[r2SCAN+rVV10] slab model of the monoclinic Hf0.5Zr0.5O2 (110) surface (P21/c, free-standing, 8 cation layers), Hf and Zr in alternate planes, with 1 NH3 taken up on each face per 38 Å² cell (remark: not checked against measurements; sensitive to the arrangement of H): ⟨d_bond⟩ in cation layer 7 from the higher-E_vac face = 2.132 Å, ⟨d_bond⟩ in cation layer 8 from the higher-E_vac face = 2.091 Å